First-principles data

MgTiAuZn [F-43m, no. 216] was studied in r2SCAN, where its E_form equals -0.35 eV/atom.